thermal ALD of Ru on Ru(0001) from Ru(C6H6)(tmm), then O2, then NH3, doses: 10 Pa for 2 s then 100 Pa for 10 s then 100 Pa for 10 s, with 5 s purges, tmm: trimethylenemethane by a mean-field microkinetic model on optB88-vdW//rev-vdW-DF2 (worse than guessing on published processes) (remark: this model missed its lab check; the model has no sink for the precursor's carbon, so any that stays limits growth; no sign that the precursor is stable) → maximum deposition temperature within the ALD window, scanned from 50 to 400 °C 400 °C
thermal ALD of CoSi2 on Si-terminated CoSi2(111) from CoCp(CO)2, then SiH4, then H2, doses: 10 Pa for 2 s then 100 Pa for 10 s then 100 Pa for 10 s, with 5 s purges by a mean-field microkinetic model on optB88-vdW//rev-vdW-DF2 (worse than guessing on published processes) (remark: this model missed its lab check; growth from the precursor alone may be false; the model has no sink for the precursor's carbon, so any that stays limits growth; no sign that the precursor is stable) → maximum deposition temperature within the ALD window, scanned from 50 to 400 °C 400 °C
thermal ALD of RuSi on Ru/Si-terminated CsCl-type RuSi(110) from Ru(acac)3, then SiHCl3, then H2, doses: 10 Pa for 2 s then 100 Pa for 10 s then 100 Pa for 10 s, with 5 s purges, acac: acetylacetonate by a mean-field microkinetic model on rev-vdW-DF2 (worse than guessing on published processes) (remark: this model missed its lab check; the model has no sink for the precursor's carbon, so any that stays limits growth; no sign that the precursor is stable; some by-products' volatility is assumed; saturation is unsure, as dense layers rebuild the surface; the precursor may go on decomposing, so the real window may end far lower; the film may be impure) → maximum deposition temperature within the ALD window, scanned from 50 to 400 °C 400 °C
thermal atomic layer deposition of Rh on Rh(111) using Rh(CH$_2$CHCH$_2$)$_3$, O$_2$ and NH$_3$, pulsed in that order, doses: 10 Pa for 2 s then 100 Pa for 10 s then 100 Pa for 10 s, with 5 s purges by a mean-field microkinetic model on rev-vdW-DF2 (worse than guessing on published processes) (remark: this model missed its lab check; the model has no sink for the precursor's carbon, so any that stays limits growth; no sign that the precursor is stable; the precursor may go on decomposing, so the real window may end far lower; the film may be impure) → maximum deposition temperature within the ALD window, scanned from 50 to 400 °C 400 °C
thermal ALD of RhSi on Si-terminated MnP-type RhSi(011) (axes b < a < c) from RhCp(CO)2, then SiH4, then H2, doses: 10 Pa for 2 s then 100 Pa for 10 s then 100 Pa for 10 s, with 5 s purges by a mean-field microkinetic model on optB88-vdW//rev-vdW-DF2 (worse than guessing on published processes) (remark: this model missed its lab check; the model has no sink for the precursor's carbon, so any that stays limits growth; no sign that the precursor is stable) → maximum deposition temperature within the ALD window, scanned from 50 to 400 °C 400 °C
Ir(acac)(CO)$_2$/O$_3$ thermal ALD of Ir on Ir(111) with an additional H$_2$ pulse after the O$_3$ step of each cycle, doses: 10 Pa for 2 s then 100 Pa for 10 s then 100 Pa for 10 s, with 5 s purges, acac: acetylacetonate by a mean-field microkinetic model on optB88-vdW//rev-vdW-DF2 (worse than guessing on published processes) (remark: this model missed its lab check; the model has no sink for the precursor's carbon, so any that stays limits growth; no sign that the precursor is stable; near this end, the outcome rests on a by-product's vapour pressure, which is very unsure) → maximum deposition temperature within the ALD window, scanned from 50 to 400 °C 325 °C
thermal ALD of Ni2Si on Ni-terminated δ-Ni2Si(100) (axes b < a < c) from NiCp(NO), then SiCl4, then H2, doses: 10 Pa for 2 s then 100 Pa for 10 s then 100 Pa for 10 s, with 5 s purges by a mean-field microkinetic model on rev-vdW-DF2 (worse than guessing on published processes) (remark: this model missed its lab check; the precursor already loosens a ligand as it lands; the model has no sink for the precursor's carbon, so any that stays limits growth; no sign that the precursor is stable; rests on which adsorbates are assumed to crowd each other; the precursor may go on decomposing, so the real window may end far lower; the film may be impure; a dose's limit may be the assumed depth at some temperatures) → maximum deposition temperature within the ALD window, scanned from 50 to 400 °C 325 °C
thermal molybdenum ALD on Mo(110) with allyl(cyclopentadienyl)molybdenum dicarbonyl followed by O$_2$, doses: 10 Pa for 2 s then 100 Pa for 10 s, with 5 s purges by a mean-field microkinetic model on rev-vdW-DF2 (worse than guessing on published processes) (remark: this model missed its lab check; the precursor already loosens a ligand as it lands; the model has no sink for the precursor's carbon, so any that stays limits growth; no sign that the precursor is stable; saturation is unsure, as dense layers rebuild the surface; rests on which adsorbates are assumed to crowd each other; the precursor may go on decomposing, so the real window may end far lower; the film may be impure) → maximum deposition temperature within the ALD window, scanned from 50 to 400 °C 400 °C